DFT results

We ran r2SCAN on 1T-NbTe2 (#164) and found that its E_form is -0.5 eV per atom.